Compound; Symmetry; Method; Longitudinal sound velocity vl (polycrystalline) [km s⁻¹]; Polycrystalline transverse sound velocity [km s⁻¹]; Elastic-constant Debye temperature TD [K]
MnCoPd2Ni2; P2/m; r²SCAN; 5.017; 2.367; 339.5
Rh₇Cd; Fm3̄m, no. 225; PET-OMat-S (machine-learned potential); 5.500; 3.058; 414.1